Calculated properties

## ZrGeTe4 (Cmc21)
r2SCAN+rVV10 results
mean Bader charge (Zr): 1.69 e
mean Bader charge (Ge): 0.22 e
mean Bader charge (Te): -0.48 e

## Li2CaThS4 (P2/m, monoclinic)
r²SCAN results
energy above hull: 44 meV/atom
cohesive energy: 4.88 eV/atom
density: 3.95 g/cm³
formation energy with spin-orbit coupling: -2.006 eV/atom

## HoSeF (Pnma, orthorhombic)
HSE06 results
remark: 4f levels left out
calculated band gap: 2.88 eV

## Ca4SbAsO (I4mm), 121Sb Mössbauer spectrum
r²SCAN results
isomer shift against InSb (Sb): 1.82 mm/s
quadrupole coupling (Sb): 0.77 mm/s
field gradient Vzz (Sb): -1.75 ×10²¹ V/m²
field gradient's asymmetry (Sb): 0.00